First-principles data

Q: What does RPBE ΔSCF on r2SCAN+rVV10 geometries give for a Br atom (bonded to Ge; one of 4 alike) of gaseous germanium tetrabromide (GeBr4) (free molecule)?
A: The bromine 3d5/2 ionisation energy referred to the vacuum level and calibrated against one measured line is 76.30 eV and the Br 3d5/2 core-level shift (CLS) from the line of Br bound to H in gas-phase HBr is -1.06 eV.

Task: estimate the GGA-PBEsol result for wurtzite GaN alloyed with Sc at 41.7% of cation sites, with Sc filling contiguous (0001) planes in turn (relaxed lattice, Ga$_{28}$Sc$_{20}$N$_{48}$ simulation cell) (remark: the same calculation in HSE06 missed its lab check).
Answer: calculated E$_{gap}$ (counting any defect levels) 2.4 eV

Q: What does transition-state theory on r2SCAN+rVV10 (no better than guessing on published processes) give for the initial uptake of Mo(CO)6 after the inhibitor acetylacetone (enol) (100 Pa; a full layer wherever it stays) on bare W(110) vs. amorphous Si$_{3}$N$_{4}$, NH$_{2}$ and NH densities 4.3 and 4.3 nm⁻² (p$_{precursor}$ = 10 Pa) (remark: this method missed its lab check on sticking probabilities; first steps on ideal surfaces, not a film's selectivity; one patch of a glass that a learned potential made; the limits are for a further step that takes 1 s or no time; the slab has a lower form; this approach missed its lab check on selectivity; uptake on W(110) is rough)?
A: The lower limit of log10 of the uptake-rate ratio W(110)/Si$_{3}$N$_{4}$ at 350 °C is -9.7 and the upper limit of log10 of the uptake rate on W(110) over that on Si$_{3}$N$_{4}$ at 350 °C is -7.5.

Q: What does RPBE//rev-vdW-DF2 give for the reaction TiCl4(g) + 13/3 Al(CH3)3(g) + 13/2 H2(g) → Al3Ti(s) + 4/3 AlCl3(g) + 13 CH4(g) (remark: this method missed its lab check, putting depositions too far uphill)?
A: The reaction energy (electronic) is -9.87 eV, the ΔG at 200 °C with each gas at 1 bar is -8.98 eV, the ΔG at 300 °C with each gas at 1 bar is -9.02 eV and the ΔG at 400 °C with each gas at 1 bar is -9.01 eV.

Task: estimate the rev-vdW-DF2//r2SCAN+rVV10 result for the reaction Hf(NMe2)4 → C8H23HfN4* + H* (by C-H scission; Hf(NMe2)4 = tetrakis(dimethylamido)hafnium) at a full inhibitor layer of butanoic acid (bound by nPrCOOH → C4H7O* + O* + ½ H2; 4.0 per nm²), less one molecule per cell, on clean tungsten (110) surface (1.48 nm² supercell) (remark: not checked against measurements).
Answer: transition-state level, with the zero of energy at the separated reactants -0.62 eV, energy barrier with respect to the adsorbed state 0.47 eV, shift of the transition-state energy by the inhibitor, inhibited less uninhibited surface, each at its best site 2.42 eV and final-state energy with products adsorbed, relative to reactants at infinite separation -1.19 eV

Q: What does harmonic transition-state theory on r2SCAN+rVV10//rev-vdW-DF2 give for the elementary step acac* + N2H4* -> Hacac* + NH2NH* on the Ru(10-15) surface (Hacac: acetylacetone (enol), acac: acetylacetonate) (remark: the same calculation in rev-vdW-DF2 missed its lab check on barriers)?
A: The log10 of the forward reaction rate per site in s⁻¹ at unit coverages and 200 °C is 7.0, the log10 of the forward reaction rate per site in s⁻¹ at unit coverages and 300 °C is 8.0, the log10 of the forward reaction rate per site in s⁻¹ at unit coverages and 400 °C is 8.7 and the log10(k$_{rev}$/s⁻¹) at 300 °C, per site at unit coverages is 9.1.

Q: What does harmonic transition-state theory on rev-vdW-DF2 give for the reaction Ir(acac)3* → Ir(acac)2* + acac* on Ir(111) precovered with 1.9 acac per nm² (1.61 nm² cell, acac: acetylacetonate) (remark: this method missed its lab check on clean surfaces' barriers; the barrier may be too high, as the path starts above the reactants' lowest state; DFT didn't follow the whole path; may be too fast, as any rise to the separated fragments isn't counted)?
A: The log10 of the forward rate constant in s⁻¹ at 200 °C is -12.1, the log10 of the forward rate constant in s⁻¹ at 300 °C is -8.4, the log10 of the forward rate constant in s⁻¹ at 400 °C is -5.8 and the log₁₀ of the reaction probability per gas-surface collision at 300 °C, without blocking by the layer is -19.8.

Q: What does transition-state theory on rev-vdW-DF2//r2SCAN+rVV10 give for HfCl4 adsorbed on a full inhibitor layer of (3-aminopropyl)triethoxysilane (bound by APTES + H* → SiC7H18NO2* + C2H6O; 1.4 per nm²), less one molecule per cell, on amorphous SiO$_{2}$ with 4.1 OH/nm² (1.45 nm² slab cell, gas phase at 10 Pa) (remark: not checked against measurements; one patch of a glass that a learned potential made; the slab has a lower form; with estimated vibrations)?
A: The log₁₀ of the equilibrium fractional surface coverage of the undissociated molecule at 250 °C, reactions excluded is -0.1.

Q: What does rev-vdW-DF2 give for the reaction 31 Mo(s) + Mo((CH3)3CN)2(N(CH3)2)2(g) → 12 Mo2C(s) + 4 Mo2N(s) + 15 H2(g) (remark: this method missed its lab check, putting depositions too far uphill)?
A: The reaction energy (electronic) is -6.05 eV, the ΔG at 200 °C with each gas at 1 bar is -17.39 eV, the ΔG at 300 °C with each gas at 1 bar is -19.00 eV and the ΔG at 400 °C with each gas at 1 bar is -20.66 eV.

Task: estimate the ωB97M-V/SMD//B3LYP-D4 result for the Ti-O hydrolysis step in acidic wet etching of TiO$_{2}$ (modeled by the Ti(OH)$_{2}$F-OTi(OH)$_{3}$ cluster) with aqueous H$_{3}$O⁺ (explicit solvation by 3 extra waters, 1 molar etchant, hydrolytic mechanism) (remark: this method missed its lab check; the change with temperature is unreliable; the metal has fewer neighbors than in many solids, so may react far more easily than its film; the metal may hold too few waters; ωB97M-V's barriers on metals are below measured ones; forms with a further bridge, which can be much lower, were left out).
Answer: Gibbs free energy of activation ΔG‡ at 80 °C for the greatest climb from the reactants or any previously reached minimum 45.3 kJ mol⁻¹, log₁₀(k$_{TST}$/s⁻¹) per bond (80 °C, [etchant] = 1 M) 6.2, Gibbs free energy of activation ΔG‡ at 160 °C for the greatest climb from the reactants or any previously reached minimum 63.2 kJ mol⁻¹ and log₁₀(k$_{TST}$/s⁻¹) per bond (160 °C, [etchant] = 1 M) 5.3

Q: What does LAK on r2SCAN geometries give for a Zn atom (bonded to 4 O; 2.99 Å from the defect) at interstitial H (charge -1; as H on metal; nearest metals Zn at 1.7 Å, Zn at 1.8 Å, In at 2.7 Å, Zn at 2.7 Å and Zn at 2.9 Å) in In-Zn-O in the amorphous phase (In:Zn at. ratio 1:3) (remark: such values missed their lab check; a learned potential made the glass; usually not the lowest form at this charge)?
A: The C_Q (e²qQ/h) of ⁶⁷Zn is -18.9 MHz.

Task: estimate the ωB97M-V//ωB97X-D3(BJ) result for gaseous S(OMe) (name: methoxosulfur) (remark: not checked against measurements).
Answer: adiabatic IE 8.90 eV

Q: What does PBE0-D3(BJ)//ωB97X-D3(BJ) give for dissociative electron capture by gaseous AlH$_{3}$(C$_{2}$H$_{4}$) to form the AlH$_{3}$⁻ anion and neutral C$_{2}$H$_{4}$ (remark: not checked against measurements)?
A: The thermodynamic energy threshold E$_{thr}$ at 0 K is 0.01 eV.

Q: What does GGA-PBEsol give for vacancy-compensated Y-doped Pca2₁ Hf$_{0.5}$Zr$_{0.5}$O$_{2}$, Y on 6.25% of cation sites and vacancies on 1.56% of O sites (ε$_{biax}$ = +2%, (001) film, one Hf$_{15}$Zr$_{15}$Y$_{2}$O$_{63}$ SQS, monodomain, axes: 1 long, 3 along P (P = 0 in fluorite)) (remark: not checked against measurements)?
A: The second-order elastic constant C11 is 253 GPa, the second-order elastic constant C22 is 344 GPa, the second-order elastic constant C33 is 333 GPa, the second-order elastic constant C23 is 107 GPa, the second-order elastic constant C13 is 79 GPa and the second-order elastic constant C12 is 82 GPa.

Q: What does GGA-PBEsol give for W replacing Ni at the (110) twin boundary in NiSi with the MnP structure (one segregated atom for every 0.68 nm² of boundary) (remark: not checked against measurements; the fracture surfaces are metastable)?
A: The change in Griffith work of interfacial separation per solute atom (Rice-Wang, negative if embrittling), solute at the energetically preferred site on either fracture surface is 0.01 eV.

Task: estimate the LAK on r2SCAN geometries result for an O atom (bonded to 1 In and 2 Zn; 2.67 Å from the defect) at an O vacancy (charge +2; the missing O was bonded to 1 In, 2 Ga and 1 Zn; nearest metals Zn at 2.3 Å, In at 2.6 Å, Ga at 2.8 Å, Ga at 2.9 Å and Ga at 3.1 Å) in amorphous indium gallium zinc oxide with an atomic ratio of In:Ga:Zn = 1:3:6 (remark: such values missed their lab check; a learned potential made the glass).
Answer: ¹⁷O C_Q 5.64 MHz